Computed values

CuCl(110), ligand transfer Cl* + Si(CH3)3(NMe2) → NMe2* + SiCl(CH3)3, which hands NMe2 to a top Cu atom (originally bonded to 3 Cl), 1.60 nm² cell by r2SCAN+rVV10 (remark: other bonds change too; the product has a lower form; the whole slab distorted, so it may not be the real surface) => zero-point correction to the reaction energy (from the separated reactants to the separated products) 0.01 eV
hydroxylated α-Al$_2$O$_3$(0001) surface bearing 15.3 bridging OH per nm², reaction O-H* + TiCp(NMe2)3 → O-Ti(C5H5)(NMe2)2* + HNMe2 (first ligand exchange), slab area 1.37 nm² per cell by r2SCAN+rVV10 (remark: other bonds change too) => zero-point correction to the reaction energy (from the separated reactants to the separated products) -0.02 eV
otherwise adsorbate-free AlN(10$\bar{1}$0) surface, reaction Mg(C5H5)2(g) + NH2* → NH(MgC5H5)* + C5H6(g) (exchange with a surface group; the two bonds swap partners) at a surface Al atom, neighbouring N atom carrying H, lateral cell area 1.23 nm² by r2SCAN+rVV10 => zero-point correction to the reaction energy (from the separated reactants to the separated products) -0.04 eV
clean NiO(100), etch step SF4(g) → F (on 1 Ni) + SF3 (on 2 Ni and 1 O), with the surface's Ni-O parted (SF4 breaking its S-F bond), 1.38 nm^2 surface supercell by r2SCAN+rVV10 (remark: no Hubbard U) => zero-point correction to the reaction energy (from the separated reactants to the product) 0.02 eV
(111) surface of silicon with one Cl atop every top-layer Si atom, etch step (*Si)3SiCl + Br2(g) → (*Si)2SiBrCl + *SiBr (Br2 breaking the Si-Si back bond), 1.15 nm^2 surface supercell by r2SCAN+rVV10 (remark: a ligand bridges two atoms, which the equation doesn't show; other bonds change too) => zero-point correction to the reaction energy (from the separated reactants to the product) 0.02 eV
Ni(111) with 1.2 Br per nm² on its terrace, etch step *Ni + *Br → NiBr(g) (the Ni is an adatom, and takes Br from the terrace), 0.83 nm² cell by r2SCAN+rVV10 (remark: the open-shell product is less sure) => zero-point correction to the reaction energy (to the separated products) -0.03 eV
amorphous Si$_3$N$_4$ surface bearing 4.3 fluorine atoms and 4.3 NH groups per square nanometer, etch step (*N)2(*NH)SiF + H2O(g) → (*N)2SiF(OH)···*NH2 (H2O adding across the Si-N back bond (to *NH)), reactive Si (initial bond lengths to F, N, N, N of 1.59, 1.69, 1.80, 1.84 Å), 1.16 nm² supercell by r2SCAN+rVV10 (remark: its edge-sharing tetrahedra may be unusually reactive; one patch of a glass that a learned potential made; one site of one small amorphous model; other bonds change too; the surface is metastable, as it has a lower form) => zero-point correction to the reaction energy (from the separated reactants to the product) 0.13 eV
AlOF (amorphous), ligand transfer F* + HCOOH → HCOO* + HF, which hands HCOO to a top Al atom (originally bonded to 4 F and 2 O), 1.39 nm^2 surface supercell by r2SCAN+rVV10 (remark: one site of one small amorphous model; other bonds change too; the product has a lower form; the starting site has a lower form) => zero-point correction to the reaction energy (from the separated reactants to the separated products) -0.09 eV
GaF3(01-12) at its fivefold site, ligand transfer F* + AlCl(CH3)2 → Cl* + AlF(CH3)2, which hands Cl to a top Ga atom (originally bonded to 5 F; already with 1 Cl in place of as many F), 2.01 nm² cell by r2SCAN+rVV10 (remark: other bonds change too; the ligand ends on another atom) => zero-point correction to the reaction energy (from the separated reactants to the separated products) 0.00 eV
clean RuAl(110), etch step CF4(g) → CF3 (on 2 Ru) + F (on 1 Al and 1 Ru) (CF4 breaking its C-F bond), 1.00 nm^2 surface supercell by r2SCAN+rVV10 (remark: its electronic state is in doubt; r2SCAN+rVV10's magnetism here may be an artefact) => zero-point correction to the reaction energy (from the separated reactants to the product) -0.08 eV
clean Sc$_2$O$_3$(111) slab with the bixbyite structure, ligand transfer O* + CCl4 → O-CCl3* + Cl*, which hands Cl to a top Sc atom (originally bonded to 5 O), 1.67 nm^2 surface supercell by r2SCAN+rVV10 (remark: the ligand ends on another atom) => zero-point correction to the reaction energy (from the separated reactants to the product) 0.04 eV
adsorbate-free θ-phase TaN(0001) ending in Ta, etch step CCl4(g) → CCl (on 3 Ta) + 3 Cl (each on 3 Ta) (CCl4 breaking its C-Cl bond), 0.89 nm^2 surface supercell by r2SCAN+rVV10 (remark: its electronic state is in doubt; the surface is metastable, as it has a lower form) => zero-point correction to the reaction energy (from the separated reactants to the product) 0.02 eV
(111) surface of germanium with one H atop every top-layer Ge atom, etch step (*Ge)GeF3 + F(g) → *Ge• + GeF4(g) (F• breaking the last Ge-Ge back bond; once the site has reacted with 2 HF), 1.25 nm^2 surface supercell by r2SCAN+rVV10 (remark: its electronic state is in doubt) => zero-point correction to the reaction energy (from the separated reactants to the separated products) 0.04 eV
SrTiO$_3$ in the amorphous state, reaction Sr-O + HCl → Sr-Cl + H-O of one molecule with one Sr-O bond, one 2.48 Å bond, chosen for its low-lying saddle point, between the attacked Sr (bonded to 7 O) and the leaving O (bonded to 1 Ti and 3 Sr, at 96°, 98° and 156° to the bond) by r2SCAN+rVV10 (remark: a learned potential made the glass; other bonds change too; the molecule falls apart with no barrier; the attacked bond doesn't fully break) => zero-point correction to the reaction energy (from the free gas and the empty glass) 0.14 eV
clean anatase TiO$_2$(001), etch step (*Cl)2(*O)TiCl2 → the surface without it + TiCl4(g) (TiCl4 leaving; once the site has reacted with 4 HCl), 1.28 nm^2 surface supercell by r2SCAN+rVV10 (remark: other bonds change too; the surface is metastable, as it has a lower form) => zero-point correction to the reaction energy (to the separated products) -0.02 eV
amorphous SiO2 with 4.1 OH per nm², reaction O-H* + O-Zr(NEt2)3* → (O)2Zr(NEt2)2* + HNEt2 (later ligand exchange; following O-H* + Zr(NEt2)4 → O-Zr(NEt2)3* + HNEt2; the grafted Zr is bonded to one O of the surface), 1.45 nm² cell by r2SCAN+rVV10 (remark: may be largely strain; one patch of a glass that a learned potential made) => zero-point correction to the reaction energy (to the separated products) 0.00 eV